Simulation summary

DFT-r2SCAN run on TiSbS2 (space group C2/c) finished: mean Bader basin volume (Ti) = 9.0 Å³, mean Bader basin volume (Sb) = 28.5 Å³, mean Bader basin volume (S) = 23.4 Å³